Calculated properties

## 2×1 H/Si(001) surface with one Sb atom dimerized with the first atom, reaction H* + H* → H2(g) (recombinative desorption) at neighbouring atoms of two dimers in one row (Si-H and Si-H), no hydrogen adsorbed on antimony, 2.36 nm^2 supercell
transition-state theory on RPBE//r²SCAN+rVV10 results
remark: r2SCAN+rVV10 missed its lab check on barriers
log10[k(400 °C)/s⁻¹]: -1.7
log10[k(600 °C)/s⁻¹]: 2.0
log10[k(800 °C)/s⁻¹]: 4.3
log10[k(1000 °C)/s⁻¹]: 5.8

## single Ir atom adsorbed on Rh(100)
r²SCAN+rVV10 results
remark: this method missed its lab check on barriers; the program warned about an electronic state; functionals disagree on its spin
activation energy for adatom hopping along the easiest direction: 1.188 eV
E$_a$ for exchange with a surface atom: 0.918 eV